Computed values

Q: What does r2SCAN meta-GGA give for Y<sub>3</sub>O<sub>3</sub>S [R-3, rhombohedral]?
A: The mean Bader effective charge Q<sub>B</sub> of Y is 2.06 e, the mean Bader effective charge Q<sub>B</sub> of O is -1.46 e and the mean Bader effective charge Q<sub>B</sub> of S is -1.49 e.

Task: estimate the HSE06 hybrid DFT result for Ba2Cd2P3 [C2/m].
Answer: computed smallest direct gap 0.88 eV and computed band gap including spin-orbit coupling 0.88 eV

Q: What does r2SCAN+U give for Cu2V3Sb(PO4)6 [P1]?
A: The DOS(E<sub>F</sub>) (with SOC) is 0.28 per eV per atom.

Q: What does r2SCAN meta-GGA give for CoPd<sub>9</sub>Pt<sub>2</sub> [P4/mmm, tetragonal]?
A: The cell volume per atom is 15 Å3/atom.

Q: What does r2SCAN+rVV10 give for C<sub>2</sub>H<sub>4</sub>F<sub>2</sub>O<sub>6</sub>Pb<sub>2</sub>S<sub>2</sub> [C2/c, monoclinic]?
A: The electron effective mass along [010] is 1.4 m_0, the effective electron mass in the c direction is 1.6 m_0 and the electron effective mass m* parallel to the reciprocal axis a* is 30 m_0.

Q: What does r2SCAN shifted to the HSE06 gap give for CuScSnS3 [P21/m]?
A: The computed onset–gap separation (E<sub>onset</sub> − E<sub>gap</sub>) is 0.46 eV, the direct absorption onset at α = 10 μm⁻¹ is 2.65 eV, the direct optical absorption coefficient α at λ = 589 nm is 0.45 per μm and the η<sub>max</sub> of an ideal 0.5 μm thick solar cell (direct transitions only) is 15.6 %.

Task: estimate the r2SCAN meta-GGA result for YbPd<sub>2</sub>Al<sub>3</sub> [P6/mmm, hexagonal].
Answer: occupation n_5d per Yb atom 1.8, E<sub>F</sub>-referenced center of mass of the occupied Yb 5d partial DOS -3.51 eV, occupation n_4f per Yb atom 13.7, E<sub>F</sub>-referenced center of mass of the occupied Yb 4f partial DOS -0.58 eV, occupation n_4d per Pd atom 9.3 and E<sub>F</sub>-referenced center of mass of the occupied Pd 4d partial DOS -3.99 eV

Q: What does r2SCAN+rVV10 give for La<sub>4</sub>CeP<sub>5</sub> [I4/m, tetragonal]?
A: The cell volume per atom is 27 Å3/atom.

Task: estimate the r2SCAN+rVV10 result for Ag<sub>2</sub>Ga<sub>2</sub>TeSe<sub>3</sub> [C2, monoclinic].
Answer: CB effective mass m<sub>e</sub>* at 2° from the a* direction 0.095 m_0, electron effective mass along [010] 0.11 m_0 and electron effective mass along a direction 2° from [001] 0.11 m_0

Q: What does r2SCAN+U give for Na2PbCoO4 [I-4, No. 82]?
A: The splitting between the top valence band and the next same-spin band is 0.24 eV and the depth of the opposite-spin valence-band top below the VBM is 0.15 eV.

Task: estimate the r2SCAN meta-GGA result for Zr<sub>4</sub>Ru<sub>5</sub>Al [P4/mmm, tetragonal].
Answer: Zr 4d projected DOS at the Fermi level (states/eV per Zr atom) 0.19, Ru 4d projected DOS at the Fermi level (states/eV per Ru atom) 0.18 and Al 3p projected DOS at the Fermi level (states/eV per Al atom) 0.15

Task: estimate the r2SCAN meta-GGA result for Hf3Ti2Pt3 [P63/mcm].
Answer: magnetic moment per atom 0.0 μB per atom